## SnGeBi4Te8, sheet, +3% uniaxial strain in its plane, at right angles to a shortest lattice vector
rev-vdW-DF2 results
VBM depth below vacuum: 5.10 eV